Calculated properties

Crystal & Case & Theory & Remark & Result \\
\hline
pristine monoclinic ZrO₂(1̄11) & Mg atom (bonded to 3 C, and to 3 O of the surface) of intact adsorbed MgCp2, coverage 0.75 per nm² & HSE06 ΔSCF on r2SCAN+rVV10 geometries & not checked against measurements; partly dissociated, with a bond stretched by over 18% & Mg 2p3/2 binding energy shift with respect to the Mg atom bonded to 10 C in MgCp2 vapour -1.35 eV \\
hydroxylated (1̄11) surface of monoclinic HfO₂ (2.3 terminal OH/nm², 2.3 bridging OH/nm², 2.3 H₂O/nm²) & surface Hf atom (bonded to 6 O, and to S of the adsorbate; 2.0 Å below the adsorbate-free surface's top heavy atom) beside intact adsorbed EtSH, coverage 0.76 per nm² & HSE06 ΔSCF on r2SCAN+rVV10 geometries & its lab check passed, but had no case like this; its calibration, in a metal, may not carry over; less sure for a transition metal in a compound & binding energy E_b of the hafnium 4f7/2 level with respect to the vacuum level of the surface without adsorbates (calibrated to one measured line) 21.04 eV \\
isolated Os⁰–Ir⁰ atom pair & lowest electronic state found, classical scattering by the repulsive part of the potential, by centre-of-mass energy & scalar-relativistic r2SCAN & not checked against measurements & σ_m at 100 eV 5.19 Å²; σ_m at 300 eV 3.61 Å²; σ_m at 1000 eV 2.21 Å²; σ_m at 3000 eV 1.31 Å² \\
clean Si0.5Ge0.5(001)-2×1 & band of the umbrella of SiH3 bonded to Si (one mode per cell) at the reacting site after the step Si2H6(g) → Si2H5* + H* (at the two atoms of one dimer (bare Si and bare Si)), 2.5 nm² cell & PBEsol & not checked against measurements; the product may have lower forms; rough, from few k-points & sum of the two in-plane components of the infrared intensity per cell 490 km/mol \\
single interstitial Mo atom in a-Y₂O₃ & charge +3, Fermi level at mid-gap, mean over cells' lowest sites & DD-PBE0 on r2SCAN geometries & not checked against measurements; a learned potential made the glass; the glass settled further in some cells & E_sol vs. isolated Mo atom -5.38 eV \\
α-cristobalite SiO2(101) with 4.9 single silanols per nm² & band of the O-H stretch of weakly hydrogen-bonded OH bonded to Si (2 modes per cell) at the reacting site after the step O-MoCl4* + SiH4 → O-MoHCl3* + SiH3Cl (earlier: MoCl5 binds at O-H and loses Cl as HCl), 1.6 nm² cell & r2SCAN+rVV10 & such values missed their lab check in r2SCAN+rVV10; noisy force constants; the product may have lower forms & position of the band's lowest-lying mode in the harmonic approximation 3719 cm^-1; highest harmonic frequency in the band 3753 cm^-1 \\
an antiparallel bilayer of CdI2-type ZnBr2 on HfSe2 in AbC AcB stacking & sites lettered from the bottom, anions in capitals, strained to a common lattice & rev-vdW-DF2 & not checked against measurements & calculated energy gap 0.52 eV \\
gaseous Ta(CH3O)(CO)4 & - & ωB97X-D3(BJ) & - & dipole moment μ 3.85 D \\